DFT results

Zn3SSeTe in Imm2, uniaxial [010] strain of +3%
functional: PBEsol
mh* (harmonic average over directions): 0.231 mₑ
elastic strain energy: 4.582 meV per atom
uniaxial tensile stress (negative in compression): 2.186 GPa

CH4N2Se in P-42_1m, ε_biax = +3% in the (001) plane, all other strains zero
functional: HSE06+D3
remark: doubtful
mh* (harmonic average over directions): 2.399 mₑ

XeC2O4F2 in C2/m, under an applied pressure of 0.5 GPa
functional: v2-sregTM
remark: doubtful
mh* (harmonic average over directions): 4.718 mₑ

C8H10FNO in P-1
functional: HSE06+D3
remark: doubtful
mh* (harmonic average over directions): 4.443 mₑ